Computed values

CoTiSi in P4/nmm, no. 129, under 5 GPa | HSE06 | density of states within about 0.2 eV of the Fermi level: 0.563 states/eV per atom
Ga₃In₂P₂As₃ in R3m, no. 160 | PBEsol | formation energy: -0.3 eV per atom
K2SnH6 in P-3m1 | rMS-RPBEl | theoretical smallest direct gap: 1.763 eV
AlNb₅C₂ in P-6m2, no. 187 | PBEsol | density of states within about 0.2 eV of the Fermi level: 0.591 states/eV per atom
Ni₃Pt₆CoFe₂ in C2/m, no. 12 | SevenNet-0 (machine-learned potential) | formation energy: -0.1 eV per atom
GaAl2NAs2 in Imm2 | HSE06 (remark: doubtful) | theoretical band gap: 0.4 eV
HgSe in P3₂21, no. 154, -2.25% [1-100] uniaxial strain | HSE06 | lowest optical phonon at the zone centre (negative if imaginary): 28.21 cm⁻¹
C40 MoSi₂, strained +1.8% in shear between [1-100] and [0001] | r²SCAN | mean distance to the nearest neighbour: 2.546 Å | shortest distance from Si to its first shell of neighbours: 2.537 Å | longest distance from Si to its first shell of neighbours: 2.678 Å
Pb₃PtBa in I4mm, no. 107 | PBEsol | lowest optical phonon at the zone centre (negative if imaginary): 38.98 cm⁻¹
Ba2CuIrGe6 in Amm2 | PBEsol | volume: 21 Å³ per atom
Sn₂NaKCl₆ in R3, no. 146 | HSE06 | theoretical band gap: 4.1 eV
Cs₃FCl₂ in P-3m1, no. 164 | SevenNet-0 (machine-learned potential) (remark: without LO-TO splitting) | highest zone-center phonon: 168 cm⁻¹